Computed values

HISS run on CaYAuGe (F-43m, no. 216), gallium-on-germanium substitution, 1/8 substitution finished: density of states within about 0.4 eV of the Fermi level = 0.222 states/eV per atom
DFT-PBEsol run on Ru2IrCo2 (Cm) finished: volume = 12.4 Å³ per atom
SevenNet-l3i5 (machine-learned potential) run on HfNb2Mo3N6 (P312), W substituting for Nb (site 2 of 2), 1 in 6 finished: substitution energy = 0.95 eV
HISS+SOC run on SrLaAgSe3 (P21/m) finished: calculated band gap = 2.24 eV